{"formula": "monoclinic BaSbBr", "sg": "P2₁/m", "xc": "r²SCAN+rVV10", "elastic constant (C44) [GPa]": 17.8, "elastic constant (C55) [GPa]": 18.6, "elastic constant (C66) [GPa]": 35.0, "elastic constant (C15) [GPa]": 2.1, "elastic constant (C25) [GPa]": -0.1, "elastic constant (C35) [GPa]": -0.7}
{"formula": "Fr2LiCrF6", "sg": "P-3m1", "xc": "r²SCAN+U", "site moments (Cr) [μB]": 2.40}
{"formula": "monoclinic CuScTe₂", "sg": "P2/m", "xc": "r²SCAN+rVV10", "mean Bader basin volume (Cu) [Å³]": 15.1, "mean Bader basin volume (Sc) [Å³]": 11.9, "mean Bader basin volume (Te) [Å³]": 37.0}
{"formula": "rhombohedral Ba₂AlNbO₆", "sg": "R-3m", "xc": "r2SCAN", "bulk over shear modulus": 1.98, "longitudinal sound speed [km/s]": 6.21, "transverse sound speed [km/s]": 3.41, "mean sound speed [km/s]": 3.80, "Debye temperature [K]": 476, "minimum lattice thermal conductivity [W/(m K)]": 1.3}
{"formula": "tetragonal VNi₁₄Sn", "sg": "P4/mmm", "xc": "r2SCAN", "volume [Å³ per atom]": 11.2}
{"formula": "monoclinic K₂Cr₂TiS₆", "sg": "C2/m", "xc": "r2SCAN", "mean Bader basin volume (K) [Å³]": 21.0, "mean Bader basin volume (Cr) [Å³]": 9.7, "mean Bader basin volume (Ti) [Å³]": 8.8, "mean Bader basin volume (S) [Å³]": 27.4}
{"formula": "PtAuGe3", "sg": "C2/m", "xc": "r2SCAN", "interband ε2 (3 eV)": 17, "interband ε2 (5 eV)": 6.8}
{"formula": "trigonal RbCaUCl₆", "sg": "P-31c", "xc": "r²SCAN+U", "site moments (U) [μB]": 2.72}
{"formula": "MgHf2C", "sg": "R-3m", "xc": "r2SCAN", "calculated band gap [eV]": 0.00}
{"formula": "LaH3", "sg": "Fm-3m", "xc": "r2SCAN", "bulk modulus [GPa]": 81, "experiment": "bulk modulus = 90 GPa"}
{"formula": "tetragonal LaGdTl₆", "sg": "P4/mmm", "xc": "r2SCAN", "volume [Å³ per atom]": 27.8}
{"formula": "Sr5CaO6", "sg": "C2/m", "xc": "r2SCAN", "bulk over shear modulus": 1.55, "longitudinal sound speed [km/s]": 6.12, "transverse sound speed [km/s]": 3.60, "mean sound speed [km/s]": 3.99, "Debye temperature [K]": 466, "minimum lattice thermal conductivity [W/(m K)]": 1.1}
{"formula": "MgPd12Pt3", "sg": "P4/mmm", "xc": "r2SCAN", "electrons per atom (filled shells, Pd 4d)": 9.3, "band centre from the Fermi level (filled shells, Pd 4d) [eV]": -2.63, "electrons per atom (filled shells, Pt 5d)": 9.0, "band centre from the Fermi level (filled shells, Pt 5d) [eV]": -2.94}
{"formula": "hexagonal BaIrGa", "sg": "P6₃/mmc", "xc": "r2SCAN", "mean Bader basin volume (Ba) [Å³]": 26.9, "mean Bader basin volume (Ir) [Å³]": 31.5, "mean Bader basin volume (Ga) [Å³]": 19.2}
{"formula": "hexagonal NiAl₆Ge₂", "sg": "P-62m", "xc": "r2SCAN", "absorption of a small sphere in water (400 to 700 nm) [μm²/μm³]": 7.0, "absorption of a small sphere in water (700 to 1350 nm) [μm²/μm³]": 3.0}
{"formula": "cubic Ho₃Au₃Sb₄", "sg": "I-43d", "xc": "r2SCAN", "bulk over shear modulus": 2.04, "longitudinal sound speed [km/s]": 3.68, "transverse sound speed [km/s]": 2.00, "mean sound speed [km/s]": 2.23, "Debye temperature [K]": 231, "minimum lattice thermal conductivity [W/(m K)]": 0.51}
{"formula": "monoclinic Zr₂SeS₂", "sg": "C2/m", "xc": "r2SCAN", "width of hyperbolic range [eV]": 0.00, "mean interband ε2 from 800 to 2500 nm": 14}
{"formula": "Hf4Zn3Ga", "sg": "Pmmm", "xc": "r2SCAN", "electrons per atom (filled shells, Hf 5d)": 3.4, "band centre from the Fermi level (filled shells, Hf 5d) [eV]": -2.02, "electrons per atom (filled shells, Zn 3d)": 9.9, "band centre from the Fermi level (filled shells, Zn 3d) [eV]": -7.43, "electrons per atom (filled shells, Ga 4s)": 1.1, "band centre from the Fermi level (filled shells, Ga 4s) [eV]": -7.13}
{"formula": "triclinic C₁₁H₉Br₃Cu₂N₂O₂", "sg": "P-1", "xc": "r²SCAN+rVV10 shifted to the HSE06 gap", "onset of direct absorption at 1 per μm [eV]": 3.10, "calculated onset above band gap [eV]": 0.18, "onset of direct absorption at 10 per μm [eV]": 4.42, "direct absorption at 589 nm [per μm]": 0.00, "efficiency of an ideal solar cell 0.5 μm thick by direct absorption [%]": 2.6}
{"formula": "rhombohedral Ba₂PtCu₆Ga", "sg": "R-3m", "xc": "r2SCAN", "electrons per atom (filled shells, Ga 4s)": 1.4, "band centre from the Fermi level (filled shells, Ga 4s) [eV]": -7.27, "electrons per atom (filled shells, Ga 4p)": 3.3, "band centre from the Fermi level (filled shells, Ga 4p) [eV]": -2.83}
{"formula": "monoclinic Mn₃(AsO₄)₂", "sg": "P2₁/c", "xc": "r²SCAN+U", "shear modulus [GPa]": 31.8, "Young's modulus [GPa]": 84.1, "Poisson ratio": 0.32, "density [g/cm³]": 4.32, "hydrostatic bulk modulus [GPa]": 77.8, "universal anisotropy index": 0.77}
{"formula": "tetragonal La₄PdAu", "sg": "P4/mcc", "xc": "r2SCAN", "log moment slope with log volume": 0.40, "hydrostatic bulk modulus [GPa]": 47.5}
{"formula": "tetragonal Rh₃SnB", "sg": "I4/mcm", "xc": "r2SCAN", "colour CIELAB (L*)": 76, "colour CIELAB (a*)": 2, "colour CIELAB (b*)": 5, "colour CIELAB (C*)": 6}
{"formula": "tetragonal SrEuCl₄", "sg": "P4/mmm", "xc": "r²SCAN+rVV10", "mean Bader charge (Sr) [e]": 1.65, "mean Bader charge (Eu) [e]": 1.61, "mean Bader charge (Cl) [e]": -0.82}
{"formula": "monoclinic Rb₂BiPuS₄", "sg": "P2/m", "xc": "r²SCAN+rVV10 shifted to the HSE06 gap", "calculated onset above band gap [eV]": 0.48, "onset of direct absorption at 10 per μm [eV]": 4.03, "direct absorption at 589 nm [per μm]": 0.00, "efficiency of an ideal solar cell 0.5 μm thick by direct absorption [%]": 5.0}
{"formula": "orthorhombic AcPtSn₂", "sg": "Cmcm", "xc": "r2SCAN", "interband ε2 (3 eV)": 14, "interband ε2 (5 eV)": 7.5}
{"formula": "NbVO4", "sg": "I41md", "xc": "r²SCAN+U", "calculated band gap [eV]": 1.11}
{"formula": "triclinic Ga₃Al₂", "sg": "P-1", "xc": "r2SCAN", "electrons per atom (filled shells, Ga 4s)": 1.2, "band centre from the Fermi level (filled shells, Ga 4s) [eV]": -5.55, "electrons per atom (filled shells, Ga 4p)": 2.0, "band centre from the Fermi level (filled shells, Ga 4p) [eV]": -4.37, "electrons per atom (filled shells, Al 3p)": 1.9, "band centre from the Fermi level (filled shells, Al 3p) [eV]": -4.78}
{"formula": "hexagonal LaNi₂Ge", "sg": "P6₃/mmc", "xc": "r2SCAN", "width of hyperbolic range [eV]": 0.00, "mean interband ε2 from 800 to 2500 nm": 24}
{"formula": "triclinic C₇H₁₁Cl₃O", "sg": "P-1", "xc": "r²SCAN+rVV10", "electron density of states mass [m_e]": 9.1, "effective density of conduction states at 300 K [per cm³]": 6.9e+20, "distance to the next conduction band [eV]": 0.00, "hole mass [m_e]": 49, "hole density of states mass [m_e]": 16, "effective density of valence states at 300 K [per cm³]": 1.7e+21}
{"formula": "monoclinic Rb₂NiAuO₄", "sg": "Cm", "xc": "r²SCAN+U", "elastic constant (C46) [GPa]": 0.0}
{"formula": "orthorhombic Au₄InSnBi₂", "sg": "Imma", "xc": "r2SCAN", "mean Bader basin volume (Au) [Å³]": 25.9, "mean Bader basin volume (In) [Å³]": 19.1, "mean Bader basin volume (Sn) [Å³]": 20.3, "mean Bader basin volume (Bi) [Å³]": 25.1}